We ran r²SCAN+U on CoPd₃O₆ [Cmmm] and found that its enthalpy of formation is -0.80 eV/atom.
When La₃In₃Al [C2/m] is calculated with r2SCAN, the enthalpy of formation is -0.62 eV/atom.
When LaIr₂GaSi [P4/nmm] is calculated with r2SCAN, the enthalpy of formation is -1.01 eV/atom.
We ran r2SCAN on Hf₉W₄Co [P6₃/mmc] and found that its enthalpy of formation is -0.11 eV/atom.
We ran r2SCAN on Ce3Zn11 [Immm] and found that its enthalpy of formation is -0.33 eV/atom.
When Sc₃Pd₄In [P4/mmm] is calculated with r2SCAN, the enthalpy of formation is -0.88 eV/atom.
We ran r²SCAN+rVV10 on C₃₂H₂₈MnO₁₀ [P1̄] and found that its enthalpy of formation is -0.32 eV/atom.
When Sr2MgNbO6 [Fm-3m] is calculated with r2SCAN, the enthalpy of formation is -2.93 eV/atom.
We ran r²SCAN+rVV10 on Cs₂LaBiSe₄ [P2/m] and found that its enthalpy of formation is -1.51 eV/atom.
When CrGeOS [R3m] is calculated with r²SCAN+rVV10, the enthalpy of formation is -0.91 eV/atom.
We ran r2SCAN on Mg₅AuIn [P4/mmm] and found that its enthalpy of formation is -0.30 eV/atom.
We ran r²SCAN+U on V₃O₄F₂ [P1̄] and found that its enthalpy of formation is -2.70 eV/atom.
We ran r2SCAN on Zr2Pt9Ag [P4/mmm] and found that its enthalpy of formation is -0.77 eV/atom.
When Sc₆As₂PS₃ [C2/m] is calculated with r2SCAN, the enthalpy of formation is -1.90 eV/atom.
When Ca3Au4Ga7 [C2/m] is calculated with r2SCAN, the enthalpy of formation is -0.58 eV/atom.
We ran r2SCAN on La₆Rh₃Te [P2₁/m] and found that its enthalpy of formation is -0.89 eV/atom.
When HfTi₂Pd₄Sb₄ [I4̄2m] is calculated with r2SCAN, the enthalpy of formation is -0.68 eV/atom.
We ran r²SCAN+rVV10 on HgGa2Po4 [I-4] and found that its enthalpy of formation is -0.18 eV/atom.
When Ni12AlB5 [Immm] is calculated with r2SCAN, the enthalpy of formation is -0.29 eV/atom.
When Ba₂IrSbN [P4/mmm] is calculated with r²SCAN+rVV10, the enthalpy of formation is -0.86 eV/atom.
We ran r²SCAN+rVV10 on (C8H14N2)Cl2 [P-1] and found that its enthalpy of formation is -0.29 eV/atom.
When Mo2Cr [Cmcm] is calculated with r2SCAN, the enthalpy of formation is 0.14 eV/atom.
When YSc₂Cu₂ [Cmcm] is calculated with r2SCAN, the enthalpy of formation is -0.16 eV/atom.
When MgMn₄GaC₂ [P6̄m2] is calculated with r2SCAN, the enthalpy of formation is -0.09 eV/atom.